Calculations on Ag2Ga5Al (I4/mmm) with r²SCAN+SOC yield an E_form of 0.13 eV atom⁻¹. With HSE06 hybrid DFT, we obtain for Ag1 Au1 La4 Rh4 (No. 12) an E_form of -0.78 eV atom⁻¹. With HSE06 hybrid DFT, we obtain for Co1 Ni1 P1 (No. 189) (with the lattice vectors of RhNiP) a theoretical band gap of 0.00 eV. Calculations on ordered Mg0.5Zn0.5Se0.5Te0.5 (No. 9) with BEEF-vdW yield a mean atomic volume of 28.9 Å3/atom. Calculations on magnesium nitride (No. 194) (-2.25% biaxial (0001) strain at constant perpendicular cell length) with r2SCAN meta-GGA (remark: without LO-TO splitting) yield a top zone-centre optical mode of 707 cm⁻¹. With optB88-vdW, we obtain for Al2 Ir1 Pt1 (No. 47) an E_form of -0.95 eV atom⁻¹. Calculations on Sn1 Ti2 V1 (No. 123) (with the lattice vectors of Ti2TaSn) with r2SCAN meta-GGA yield a phonon resistivity ρph perpendicular to c at T = 300 K of 62.19 μΩ-cm, a phonon-limited electrical resistivity ρc at 300 K of 63.44 μΩ-cm, an electron-phonon interaction constant lambda of 0.653 and a mean free path le of conduction electrons at 300 K of 2.429 nm. Calculations on Ge1 Zn2 Zr1 (No. 123) with DFT-LDA yield a mean atomic volume of 15.5 Å3/atom. Calculations on Cl2 Co1 F4 Sn1 (No. 2) with DFT (PBEsol) yield a polycrystalline longitudinal sound velocity of 3.601 km/s, a shear sound speed (polycrystalline) of 2.168 km/s and a Debye characteristic temperature from elastic data of 274.5 K. Calculations on Al2 La1 Rh3 (No. 191) with DFT (PBEsol) yield a mean atomic volume of 17.1 Å3/atom. Calculations on Ge1 Hf1 O8 Sn2 (No. 65) with DFT (PBEsol) yield a theoretical Eg^dir of 1.755 eV. Calculations on In2 N4 Sc1 Y1 (No. 119) with TPSS (remark: doubtful: it includes the strain energy of another functional's geometry) yield an E_form of -0.81 eV atom⁻¹.